Calculated properties

When C1 Ca3 Se1 [Cm, #8] is calculated with r2SCAN meta-GGA, the formation enthalpy is -0.94 eV atom⁻¹.
We ran r²SCAN+rVV10 on Au3 P2 Y1 [P-3m1, #164] and found that its formation enthalpy is -0.47 eV atom⁻¹.
When BaZnTi2N4 [R-3m] is calculated with r2SCAN meta-GGA, the formation enthalpy is -0.97 eV atom⁻¹.
When As1 Ca2 Cu1 Ge1 Sn1 [R3m, #160] is calculated with r2SCAN meta-GGA, the formation enthalpy is -0.75 eV atom⁻¹.
We ran r²SCAN+rVV10 on Al1 Ge2 N3 [Pmn21, #31] and found that its formation enthalpy is -0.57 eV atom⁻¹.
We ran r2SCAN meta-GGA on Al1 In1 Mg1 O4 [Pnma, #62] and found that its formation enthalpy is -2.62 eV atom⁻¹.
When CsTi3Te3 [P63/m] is calculated with r2SCAN meta-GGA, the formation enthalpy is -0.94 eV atom⁻¹.
We ran r²SCANh on chalcopyrite LiGaTe2 and found that its formation enthalpy is -0.78 eV atom⁻¹.
We ran r2SCAN meta-GGA on B2 Mn1 Re2 [P-3m1, #164] and found that its formation enthalpy is -0.17 eV atom⁻¹.
When B3 Ba3 Cl1 Na1 O9 Y1 [C2221, #20] is calculated with r2SCAN meta-GGA, the formation enthalpy is -2.95 eV atom⁻¹.
When Pt1 Rh2 Se5 [P-1, #2] (non-spin-polarized) is calculated with r²SCAN+rVV10, the formation enthalpy is -0.45 eV atom⁻¹.
We ran r²SCAN+rVV10 on O5 Sb1 Y2 [P1, #1] and found that its formation enthalpy is -3.07 eV atom⁻¹.
We ran r²SCAN+rVV10 on GeNb2O7 [P21/c] and found that its formation enthalpy is -2.55 eV atom⁻¹.
When Ba3ScInSb4 [Cc] is calculated with r2SCAN meta-GGA, the formation enthalpy is -1.09 eV atom⁻¹.
When ZnAlGeN3 [P21] is calculated with r2SCAN meta-GGA, the formation enthalpy is -0.76 eV atom⁻¹.
We ran r²SCAN+rVV10 on As1 S3 Sc1 [Pnma, #62] (non-spin-polarized) and found that its formation enthalpy is -1.15 eV atom⁻¹.